{"compound": "Sc₄RhCu₂Al", "space_group": "R3̄m, no. 166", "method": "PET-OMat-S (machine-learned potential)", "GH [GPa]": 38.88, "isotropic Young's modulus in the Voigt–Reuss–Hill (VRH) scheme [GPa]": 102.5, "elastic modulus C11 [GPa]": 150.2, "elastic modulus C12 [GPa]": 77.97, "elastic modulus C13 [GPa]": 53.85, "elastic modulus C33 [GPa]": 175.4}
{"compound": "FeCo₅Cd₂", "space_group": "I4/mmm, no. 139", "method": "MACE-MPA-0 (machine-learned potential)", "formation enthalpy [eV atom⁻¹]": 0.18}
{"compound": "ordered TaPtAl₀.₅In₀.₅", "space_group": "P4̄m2, no. 115", "method": "MS1", "volume [Å3/atom]": 18.9}
{"compound": "PbLa2Se3", "space_group": "P-3m1", "method": "SevenNet-0 (machine-learned potential)", "volume [Å3/atom]": 29.9}
{"compound": "Ba₂CaTe₃", "space_group": "P3̄m1, no. 164", "method": "hybrid DFT (HSE06)", "computed smallest valence-to-conduction band gap at the same k-point [eV]": 2.866, "hole conductivity effective mass (directional harmonic mean) [m_0]": 0.399}
{"compound": "bismuth telluride", "space_group": "P2₁/m, no. 11", "method": "DFT (r2SCAN)", "D_calc [g/cc]": 7.046, "avg. NN distance rNN [angstrom]": 3.048, "a-axis length [angstrom]": 7.744, "lattice constant b [angstrom]": 4.405, "unit-cell edge length c [angstrom]": 11.06, "angle β between the conventional lattice vectors a and c [degrees]": 90.12, "lab value": "Bi2Te3 (R-3m): density = 7.8587 g/cm³"}
{"compound": "Ga₄B₃N₆Sb", "space_group": "R3m, no. 160", "method": "DFT (PBEsol)", "DOS within ~0.4 eV of EF [states/eV per atom]": 0.115}
{"compound": "SrGeP2O8", "space_group": "C2/m", "method": "DFT (r2SCAN)", "formation enthalpy [eV atom⁻¹]": -2.60}